| compound | symmetry | system | method | remark | result |
|---|---|---|---|---|---|
| the aqueous cleavage of the Ti-O bond of TiF3-OSi(OH)3 (a cluster model of a silicate of Ti) by HF2⁻ | - | 3 further explicit waters, etchant at 1 mol/L, a path on which the metal first binds the new group | ωB97M-V/C-PCM//B3LYP-D4 | this method missed its lab check; the metal has fewer neighbors than in many solids, so may react far more easily than its film; the metal may hold too few waters; ωB97M-V's barriers on metals are below measured ones; forms with a further bridge, which can be much lower, were left out | Gibbs free energy barrier at 25 °C (largest rise from the reactants or any preceding minimum) 40.7 kJ mol⁻¹; log10 of the Eyring rate constant per bond (s⁻¹) at 25 °C and 1 M etchant 5.7 |
| diamond cubic Si | Fd-3m | Au on Si's site next to interstitial Mn, charge 0, spin 2, about Cs symmetry, nucleus: Mn with 9 Si at 2.50 to 2.77 Å and 1 Au at 2.54 Å, part of the defect and with the most spin | r2SCAN on HSE06 geometries | sensitive to the k-mesh | net spin within the atom's Voronoi cell 3.791 electrons |
| 3C-SiC(001)-2×1 with the rest of the surface covered by H | - | reaction CH3* → CH3(g) (desorption of a radical) at a surface Si atom, Si-H at a neighbouring site, 1.52 nm² periodic surface cell | r2SCAN+rVV10 | - | Si-C interatomic distance before bond rupture 1.88 Å |
| dissociation of H from adsorbed BH$_2$OC(CH$_3$)(CHC(CH$_3$)(O)), leaving BHOC(CH$_3$)(CHC(CH$_3$)(O))* with H* also adsorbed, at Ir(211) | - | - | harmonic transition-state theory on RPBE//rev-vdW-DF2 | the path may not begin at the reactant's pose; no saddle, as the path falls straight to the products | log10(k$_{rev}$/s⁻¹) at 300 °C, per site at unit coverages 5.9; reactive sticking coefficient at 300 °C (log10) 0.0 |
| Pt(111) (clean surface) | - | ordered monolayer of the amine C18H39N (R-NH2 → RNH2*, R = octadecyl), 4.28 × 10¹⁴ molecules/cm², 2 per cell | rev-vdW-DF2 | - | number of gauche defects in the chains 0 per cell; mean count of surface attachment bonds 1 per molecule; mean bond length between adsorbate N and surface Pt 2.17 Å |
| Mg-doped antipolar orthorhombic Pbca Hf$_{0.5}$Zr$_{0.5}$O$_2$ with 6.25% Mg on the cation sites and 3.12% charge-compensating O vacancies on the O sites | - | epitaxially strained to the (001) plane of the polar phase at +2% biaxial strain, in its own lowest-energy orientation, single Hf$_{15}$Zr$_{15}$Mg$_2$O$_{62}$ SQS | HSE06 on r2SCAN+rVV10 geometries | not checked against measurements | highest occupied level relative to that of the polar Pca2_1 film, aligned at the anions 0.02 eV; lowest unoccupied level relative to that of the polar Pca21 film, aligned at the anions -0.14 eV |
| V_O with added N near the a-HfO$_2$/a-InGaZn$_4$O$_7$ interface | - | 1.0 Å into the a-HfO$_2$ from interface 1 | HISS | one site in one model; the defect moves or rebonds away from this site; a lower structure may be missing; includes a wider rearrangement of the stack; not checked against measurements | binding energy of N relative to a free N atom (positive if bound), Fermi level at the VBM of amorphous InGaZn$_4$O$_7$ 7.89 eV; energy required to remove the N atom to a free atom, with the Fermi level at midgap of amorphous InGaZn$_4$O$_7$ 2.80 eV |
| ferroelectric Pca2_1 ZrO$_2$(001) film sandwiched between Ti-terminated TiN(111) electrodes under short-circuit conditions | - | 8 cation planes thick, rock-salt TiN strained to fit the film, abrupt single-domain model, polarization counted from cubic fluorite, with 1/2 O removed for each outermost cation at its top interface, at the top electrode | r2SCAN+rVV10 | this method missed its lab check; a band edge is near the Fermi level in r2SCAN+rVV10, so carriers may spill into the film; includes any change in the interface's bonding | effective screening length of the metal–ferroelectric interface 0.057 Å |
| adsorbed CH$_3$NC on Al/Ru-terminated RuAl(110) | - | - | rev-vdW-DF2 | - | d$_{min}$(C–Ru), adsorbate C to surface Ru 1.91 Å; d$_{min}$(N–Ru), adsorbate N to surface Ru 2.16 Å; maximum C-N bond length within the adsorbate 1.44 Å; d(C–H) in the adsorbate 1.10 Å |
| A-La$_2$O$_3$ | - | Ge atom occupying a La lattice site neighboring an O vacancy defect (Ge$_\text{La}$–Vac$_\text{O}$), charge 0, spin 1/2, on the O site with 4 La at a mean 2.39 Å, about Cs symmetry, nucleus: La with 7 O at 2.40 to 2.74 Å, 5.59 Å from the atom with the most spin | PBEsol on HSE06 geometries | this charge is never the stable one | net spin within the atom's Voronoi cell 0.003 electrons |
| cassiterite (SnO$_2$) | - | Be atom occupying a Sn lattice site (Be$_\text{Sn}$), defect charge -2, Be relaxes away from the ideal site | DFT (PBEsol) | - | closest Be···O contact distance among O atoms adjacent to Be or to its site before relaxation 1.63 Å; Be–O bond-stretching force constant (closest O atom among the neighbours of Be and of its original site) 6.1 eV/Å²; d(Be–O) for the 2nd–3rd closest O neighboring Be or its starting site 1.67 Å; spring constant for stretching between beryllium and each of the 2nd through 3rd closest oxygen atoms adjacent to it or to its initial position 4.1 eV/Å²; Be–O distance (4th to 5th nearest O among the neighbors of Be and of its initial site) 2.53 Å; stretching constant k(Be–O) for the 4th–5th nearest O among atoms neighboring Be or its starting site -1.9 eV/Å² |
| clean monoclinic HfO$_2$(001) slab | - | Cl atom (in Cl4Ta; bonded to Ta; one of 2 alike) of reacted TaCl5 (split into Cl4Ta (on Hf and O) and Cl (on Hf)), adsorbed at an areal density of 0.95/nm² | r2SCAN+rVV10 | the surface is metastable, as it has a lower form; other products may be lower | Cl–Ta bond length 2.32 Å; vertical offset Δz from the highest non-H atom of the pre-adsorption surface 3.1 Å |